Simulation summary

r2SCAN+rVV10 run on amorphous GeSe, reaction Ge-Ge + H2 → Ge-H + H-Ge of one molecule with one Ge-Ge bond, lowest found in a search over such bonds (remark: this method missed its lab check on reaction energies; a learned potential made the glass) finished: reaction energy relative to the gas-phase molecule and the pristine glass (negative = exothermic) = 0.21 eV
r2SCAN+rVV10//rev-vdW-DF2 run on CHNH* → CH* + NH* on the Al/Cu-terminated η2-CuAl(001) surface, indexed with b < c < a (remark: not checked against measurements) finished: reaction energy for separately adsorbed reactants and products = 0.13 eV
optB88-vdW//rev-vdW-DF2 run on bond scission in Al(CH3)3* to give Al(CH3)2* and CH3* on Al-terminated RuAl(100) with a pre-existing Ru adlayer of 22.3 atoms per nm², 1.07 nm² surface supercell (remark: this method puts whole depositions too far uphill; the program warned about an electronic state; an adsorbed state may be short-lived; it may split as it lands; the surface itself rearranges; the layer rearranges into a lower form than its reference; the layer has a lower arrangement that the search missed; the layer is metastable) finished: reaction energy for separately adsorbed reactants and products = -0.55 eV
optB88-vdW//rev-vdW-DF2 run on the reaction CH3CH(CH3)NCHCH* → CH3CH(CH2)NCHCH* + H* on Ni/Si-terminated NiSi(010) (axes b < a < c) (remark: not checked against measurements) finished: reaction energy for separately adsorbed reactants and products = -0.45 eV
PBE0-D3(BJ) on r2SCAN+rVV10 geometries run on a-SiOₓ (x = 1.75, Si40O70 model), reaction Si-Si + H2 → Si-H + H-Si of one molecule with one Si-Si bond, at one 2.33 Å bond picked for a low transition state and as typical, with the attacked Si bonded to 3 O and 1 Si, and the leaving Si to 2 O and 2 Si at angles of 103°, 113° and 114° to the bond (remark: the same calculation in r2SCAN+rVV10 missed its lab check on reaction energies; the glass is a bond-switching model) finished: reaction energy relative to the gas-phase molecule and the pristine glass (negative = exothermic) = 0.43 eV
rev-vdW-DF2//r2SCAN+rVV10 run on bare (110) facet of InP, etch step (*Cl)(*PCl)InCl2 → the surface without it + InCl3(g) (InCl3 leaving; once the site has reacted with 3 Cl2), surface unit cell of 1.47 nm² (remark: not checked against measurements) finished: energy of reaction with the products at infinite separation = 1.43 eV, energy of the desorbed gaseous product relative to its adsorbed state = 1.43 eV
RPBE//rev-vdW-DF2 run on HCOOH* → CHOH* + O* on acac-precovered Mo(110) (2.3 acac/nm²), 1.75 nm² cell, acac: acetylacetonate (remark: not checked against measurements; the layer has a lower arrangement that the search missed) finished: reaction energy for separately adsorbed reactants and products = -1.49 eV
rev-vdW-DF2 run on reaction HfCpN* + H* → HfN* + CpH* on Hf/N-terminated HfN(100) (remark: this method puts whole depositions too far uphill) finished: reaction energy for separately adsorbed reactants and products = 1.13 eV
rev-vdW-DF2 run on the reaction Rh(EtCp)(cod)* → Rh(EtCp)* + cod* on Rh(211), cod: 1,5-cyclooctadiene (remark: this method puts whole depositions too far uphill; an adsorbate's ring lies on the surface, and has nearly left its metal) finished: reaction energy for separately adsorbed reactants and products = -1.61 eV
r2SCAN on r2SCAN+rVV10 geometries run on silicon-rich hydrogenated amorphous silicon nitride (SiN:H) with 13% H (modelled as Si52N56H16), reaction Si-N + HBr → Si-Br + H-N of one molecule with one Si-N bond, lowest found in a search over such bonds (remark: the same calculation in r2SCAN+rVV10 missed its lab check on reaction energies; the glass is a bond-switching model; the attacked bond doesn't fully break) finished: reaction energy relative to the gas-phase molecule and the pristine glass (negative = exothermic) = -0.32 eV
RPBE//rev-vdW-DF2 run on O elimination from cyclo[CH(O)CH2CH2CHCHCH2CH2CH]* on Ir(100) to give cod* + O*, cod: 1,5-cyclooctadiene (remark: not checked against measurements) finished: reaction energy for separately adsorbed reactants and products = -0.72 eV
rev-vdW-DF2 run on the reaction Ti(CH3)Cl2* → Ti(CH3)Cl* + Cl* on Si/Ti-terminated Ti5Si3(0001) (remark: this method puts whole depositions too far uphill; the program warned about an electronic state) finished: reaction energy for separately adsorbed reactants and products = -0.55 eV